compound; symmetry; case; theory; remark; result
Ca8SnGeP2; I4/mmm; -; LDA; -; bulk elastic modulus 43 GPa
ordered Sc0.625Ga0.375N; R-3m; -; HSE; -; E_form -1.31 eV atom⁻¹
Cs4RbCuO2Te; P4/mmm; -; GGA-PBEsol; -; "stiffness matrix element C33 38.62 GPa; stiffness matrix element C44 4.91 GPa; νH 0.338; speed of sound (longitudinal, polycrystalline) 2.623 km/s; shear sound speed (polycrystalline) 1.298 km/s; Debye temperature from elastic wave velocities 132.2 K"
NaLiCuPS4; I-4; +0.8% (001) biaxial strain; GGA-PBEsol; -; "E(ε) − E(0) 0.298 meV per atom; average of the two in-plane principal stresses (tension taken as positive) 0.311 GPa"
Te2Se; P63mc; uniaxial strain ∥ [1-100]: +2%; r2SCAN+D3(BJ); -; volume per atom 30.6 Å^3/atom
V3InC2; P63/mmc; -; GGA-PBEsol; -; "density of states N(E) averaged over approximately EF ± 0.4 eV 0.623 states/eV per atom; Hill shear modulus 134.8 GPa; Hill-averaged Young's modulus 329.5 GPa; stiffness matrix element C11 390.3 GPa; stiffness matrix element C12 92.38 GPa; stiffness matrix element C13 118.1 GPa"
LiScPb2O6; R3; -; r²SCAN; -; E_form -1.85 eV atom⁻¹
rock-salt ZrS; Fm-3m; -; r²SCAN; without LO-TO splitting; maximum zone-center phonon frequency (no LO-TO splitting) 242 cm^-1